Calculated properties

4H-SiC, substitutional Cd on the Si site (Cd_{Si}), 4H host, -1 charge state, spin-1/2 center at the silicon h site, symmetry close to C1 | HSE06 | total spin population on the C atoms: 0.89 electrons | total spin population on the Cd atoms: 0.08 electrons | total spin population on the Si atoms: 0.04 electrons
ZrSiO₄ (I4₁/amd), pair made of the O vacancy and substitutional La on the Zr site (V_{O}–La_{Zr}), charge 0, spin 1/2, about Cs symmetry, nucleus: O with 1 Si at 1.63 Å and 2 Zr at 2.13 to 2.34 Å, 3.3 Å from the atom with the most spin, mean of 2 alike | PBEsol on HSE06 geometries (remark: this charge is never the stable one) | isotropic ¹⁷O hyperfine constant A_iso: -3.46 MHz | ¹⁷O dipolar hyperfine coupling T (A∥ = a_iso + 2T): -1.82 MHz | Voronoi spin population of the atom: 0.022 electrons
elementary step Ir(cod)(ads) → Ir(cyclo[CH₂CH₂CHCHCH₂CHCHCH])(ads) + H(ads) on Ir(100), cod: 1,5-cyclooctadiene | harmonic transition-state theory on rev-vdW-DF2 (remark: this method missed its lab check on barriers) | log10 of the forward rate coefficient in s⁻¹ at 200 °C: 4.3 | log10 of the forward rate coefficient in s⁻¹ at 300 °C: 5.8 | log10 of the forward rate coefficient in s⁻¹ at 400 °C: 6.9 | log10(k_rev/s⁻¹) at 300 °C, per site at unit coverages: 4.1
amorphous phase of In-Ga-Zn-O with 4:1:1 cation stoichiometry, In atom (bonded to 5 O; to 6 O without the defect; 2.30 Å from the defect) at an O vacancy (charge +2; the missing O was bonded to 2 In and 1 Zn; nearest metals In at 2.3 Å, Zn at 2.4 Å, In at 2.6 Å, Zn at 2.9 Å and In at 3.1 Å) | r²SCAN (remark: not checked against measurements; a learned potential made the glass; without the cell's charged background, about 0.2 eV higher per unit of positive charge; with the core hole its sign may differ) | In 1s XPS binding energy shift (initial-state approximation) referenced to the mean of all In sites in the defect-free film: 0.26 eV | initial-state In 1s core-level binding energy shift relative to the same atom in the defect-free structure: 0.77 eV
beta-Si₃N₄, pair made of the N vacancy and substitutional C on the N site (V_{N}–C_{N}), N sites: CN = 3 to Si, d_avg = 1.73 Å, and CN = 3 to Si, d_avg = 1.74 Å, M = 1 μB (q = -1), 0 μB (q = -2), metastable at q = -2 | DD-r2SCAN (remark: the pair isn't bound at some charges; such values missed their lab check) | emission FWHM at 0 K for electron capture in charge state -1: 0.53 eV | luminescence band width at 0 K for capture of a hole by the defect with charge -2: 0.57 eV
ZnO, pair made of substitutional Si on the Zn site and substitutional Ag on the Zn site (Si_{Zn}–Ag_{Zn}), q = +1 | r²SCAN | net Bader charge of one oxygen atom located 1.2 Å from the centre of the defect: -1.49 e | net Bader charge of one oxygen atom located 2.3 Å from the centre of the defect: -1.49 e | net Bader charge of one oxygen atom located 2.4 Å from the centre of the defect: -1.49 e | net Bader charge of one oxygen atom located 2.7 Å from the centre of the defect: -1.24 e | net Bader charge of one oxygen atom located 2.8 Å from the centre of the defect: -1.24 e | net Bader charge of one oxygen atom located 3.2 Å from the centre of the defect: -1.49 e
GeSe with an amorphous structure, reaction Ge-Se + CH3OH → Ge-OCH3 + H-Se of one molecule with one Ge-Se bond, at one 2.4 Å bond picked as typical, with the attacked Ge bonded to 2 Se and 2 Ge, and the leaving Se to 2 Ge at an angle of 96° to the bond, before the molecule comes | r2SCAN+rVV10 (remark: a learned potential made the glass) | net charge on the attacked Ge by Bader partitioning: 0.44 e | Bader charge of the leaving selenium: -0.52 e
formation of Mo(HBr)NBr₃* from Mo(NH)Br₄* on the Mo/N-terminated (001) surface of β-Mo₂N | rev-vdW-DF2 (remark: this method puts whole depositions too far uphill) | reaction energy at infinite separation of the adsorbed species: 1.37 eV
interstitial H in amorphous In-Sn-Zn oxide (In:Sn:Zn = 1:1:1), 150-atom sample no. 6, Fermi level at the conduction band minimum, against ½H2 | HSE06 (relaxed in HSE06) (remark: a learned potential made the glass; not checked against measurements) | E_form (q = +1, most stable site): -1.37 eV | defect formation energy at the lowest-energy site (q = -1, only the hydride counted for q = -1): 1.27 eV | formation energy at the energetically preferred site for a hydroxyl beside a pair of trapped electrons, net charge -1: 0.22 eV
gas-phase dissociative electron attachment e⁻ + Cu(thd)2 → Cu(thd) + thd⁻, thd: 2,2,6,6-tetramethyl-3,5-heptanedionato | r2SCAN-D4//ωB97X-D3(BJ) (remark: not checked against measurements) | Eth (thermochemical, 0 K): 0.85 eV
gas-phase abstraction SiH(N(CH3)2)3 + CH3 → Si(N(CH3)2)3 + CH4 | transition-state theory with Eckart tunneling on ωB97M-V//ωB97X-D3(BJ) | log10 of the fraction of collisions leading to reaction at 100 °C (high-pressure limit): -8.4 | log10 of the fraction of collisions leading to reaction at 200 °C (high-pressure limit): -7.4 | log10 of the fraction of collisions leading to reaction at 300 °C (high-pressure limit): -6.7 | log10 of the fraction of collisions leading to reaction at 400 °C (high-pressure limit): -6.3
reaction Cu(Me-amd)* → Cu* + Me-amd* on Al/Cu-terminated η2-CuAl(001) (axes b < c < a), Me-amd: N,N'-dimethylacetamidinate | harmonic transition-state theory on RPBE//rev-vdW-DF2 | log10 of the forward rate coefficient in s⁻¹ at 200 °C: 9.2 | log10 of the forward rate coefficient in s⁻¹ at 300 °C: 9.8 | log10 of the forward rate coefficient in s⁻¹ at 400 °C: 10.2 | log10(k_rev/s⁻¹) at 300 °C, per site at unit coverages: 5.1 | log10 of the reactive sticking coefficient at 300 °C: 0.0